Simulation summary

compound  system  theory  energy of cleavage [J m⁻²]
simple hexagonal graphite (C)  nanosheet, layer number N = 1  r2SCAN+rVV10  0.29